DFT results

Calculations on a Fe3Co2(001) slab [I4/mmm, no. 139] (film 21.1 angstroms in thickness) with DFT-r2SCAN yield a magnetic moment per atom of 2.48 Bohr magnetons per atom.
With HSEsol, we obtain for a (010) film of AuAg4Sn (thickness ≈ 9 Å, indices referred to the ordered cell) a work function Φ of 4.36 eV.
Calculations on a titanium dopant on a zirconium site in MgZrPtAg [F-43m, no. 216] (on 1 of 8 sublattice sites) with BEEF-vdW yield a DOS near EF (about ±0.4 eV) of 0.673 states/eV per atom.
With DFT (LDA), we obtain for a (100) film of LaPdGaAl2 (approximately 9 Å in thickness, {100}-oriented with respect to the parent tetragonal axes) a DOS near EF (about ±0.2 eV) of 0.681 states/eV per atom.
Calculations on a neutral interstitial oxygen atom in HfPt8 [I4/mmm, no. 139] (calculated in a cell of 27 atoms) with DFT-PBEsol yield a DOS near EF (about ±0.4 eV) of 0.884 states/eV per atom.
With DFT-PBEsol, we obtain for a Fe6Co(001) slab [I4/mmm, no. 139] (film 9.8 angstroms in thickness) a magnetic moment per atom of 2.51 Bohr magnetons per atom.
With DFT-PBEsol, we obtain for a strontium dopant on an yttrium site in YRuAl11 [C2/m, no. 12] (on 1 of 4 sublattice sites) a substitution energy of 0.53 eV.
Calculations on alpha-PbO2-type GeO2 [Pbcn] with DFT-HSE06 yield a θD from elastic constants of 768.7 K. Experiment gives GeO2 (amorphous) a Debye temperature of 307 K (from elastic constants, sound velocities).